YNiIn [P-62m, no. 189], (10-10) plane strained biaxially by +3%, remaining dimensions unchanged | r2SCAN meta-GGA | density of states within about 0.2 eV of the Fermi energy: 0.785 states/eV per atom | avg. in-plane stress (+ = tension): 5.321 GPa
Mg2MoInO6 [R3, no. 146], (0001)-plane biaxial strain: -1% | SCAN | maximum site-projected spin moment: 0.856 Bohr magnetons